{"formula": "Si2AsP", "sg": "Cm", "case": "sheet, 2 layers", "xc": "PBE+D4", "remark": "doubtful", "electron affinity [eV]": 4.14}
{"formula": "AlGa4AsSb4", "sg": "Cm", "xc": "r²SCAN", "hole mass (harmonic mean over directions) [m_e]": 0.095, "energy of mixing from Ga5AsSb4 and Al5AsSb4 in the Cm structure [meV/atom]": 8.713}
{"formula": "Hf₃ZrO₈", "sg": "Pmm2", "case": "neutral O vacancy defect (site 5 of 6), 24-atom cell, μi = μi(pure element)", "xc": "rSCAN", "remark": "doubtful: it includes the strain energy of another functional's geometry", "defect formation energy [eV]": 6.47}
{"formula": "Rb₂OsBr₆(111)", "sg": "Fm3̄m", "case": "11.9 Å slab", "xc": "r²SCAN", "density of states within about 0.2 eV of the Fermi level [states/eV per atom]": 0.481, "spin polarisation near the Fermi level [%]": -100, "largest spin moment on one atom [μB]": 1.247}
{"formula": "CrGaS2Br2", "sg": "Pmm2", "case": "sheet, 1 layer", "xc": "DFT-LDA", "ionization energy [eV]": 5.86}
{"formula": "Zr₅CN₄(100)", "sg": "C2/m", "case": "14.0 Å slab", "xc": "GGA-PBEsol", "density of states within about 0.2 eV of the Fermi level [states/eV per atom]": 0.322}
{"formula": "AlIn₃P₂As₂", "sg": "Pm", "xc": "PET-OMat-S+D3(BJ) (machine-learned potential)", "energy of formation [eV/atom]": -0.23}
{"formula": "IrPtO₄(010)", "sg": "Cmmm", "case": "12.9 Å slab", "xc": "GGA-PBE", "surface energy [J/m2]": 1.15}
{"formula": "CdHgSTe", "sg": "Cm", "xc": "GGA-PBEsol", "density [g/cm³]": 6.642, "mean distance to the nearest neighbour [Å]": 2.598, "mean distance from S to its 4 nearest neighbours [Å]": 2.594}
{"formula": "HfZrS₂Se₂", "sg": "P3m1", "case": "N-on-S substitution (next to 3 Hf), +1% biaxial strain in the (0001) plane, 1/8 doping", "xc": "PBE+D3(BJ)", "remark": "doubtful", "net spin moment of the cell [μB]": 0.195, "largest spin moment on one atom [μB]": 0.030}
{"formula": "AlB₂(112̄0)", "sg": "P6/mmm", "case": "6.0 Å slab", "xc": "DFT-LDA", "density of states within about 0.2 eV of the Fermi level [states/eV per atom]": 0.234}
{"formula": "MgZnO₂(112̄0)", "sg": "R3m", "case": "6.5 Å slab", "xc": "HSE06@PBE", "ionization energy [eV]": 7.06}
{"formula": "In₅P₂AsSb₂(112̄0)", "sg": "R3m", "case": "6.5 Å slab", "xc": "WC", "electron affinity [eV]": 4.39}
{"formula": "MoSe₂", "sg": "P2₁/m", "case": "two-dimensional crystal, 4 monolayers", "xc": "r²SCAN+D3(BJ)", "cleavage energy [J/m2]": 0.43}
{"formula": "ZnSiN2", "sg": "P3m1", "xc": "GGA-PBEsol", "elastic constant C13 [GPa]": 92.90, "elastic constant C33 [GPa]": 405.2, "elastic constant C44 [GPa]": 73.76}
{"formula": "KH", "sg": "Fm-3m", "case": "(001) surface, 5.6 Å film", "xc": "HSE", "remark": "doubtful: the cell, or its vacuum, may be too small for this result", "electron affinity [eV]": 0.76}
{"formula": "PbCl2-type BaCl₂(001)", "case": "18.7 Å slab", "xc": "PBE0@PBE", "ionization energy [eV]": 7.96}
{"formula": "diamond-cubic Ge(111)", "sg": "Fd3̄m", "case": "d_slab = 6.6 Å, hydrogen termination", "xc": "DFT-LDA", "electron affinity [eV]": 3.30}
{"formula": "CsRb₃H₄", "sg": "Pm3̄m", "case": "neutral Rb self-interstitial, 32-atom cell, μi = μi(pure element)", "xc": "PET-OMat-S (machine-learned potential)", "defect formation energy [eV]": 1.60}
{"formula": "Cu4SnP10", "sg": "R3m", "case": "neutral P vacancy (site 4 of 4), 30-atom cell, from the pure elements", "xc": "GGA-PBEsol", "defect formation energy [eV]": 2.14}
{"formula": "Co3Cu", "sg": "I4/mmm", "case": "(100) surface, 5.2 Å film", "xc": "MACE-MPA-0 (machine-learned potential)", "surface energy [J/m2]": 2.19}
{"formula": "In", "sg": "P63/mmc", "case": "(0001) surface, 13.8 Å film", "xc": "revPBE", "density of states within about 0.2 eV of the Fermi level [states/eV per atom]": 0.581}
{"formula": "WMoSi₄(100)", "sg": "C2/m", "case": "15.6 Å slab", "xc": "GGA-PBE", "density of states within about 0.2 eV of the Fermi level [states/eV per atom]": 0.289}
{"formula": "Hf₂Zr₂CN₃(112̄0)", "sg": "R3m", "case": "6.4 Å slab", "xc": "GGA-PBEsol", "remark": "doubtful", "density of states within about 0.2 eV of the Fermi level [states/eV per atom]": 0.466}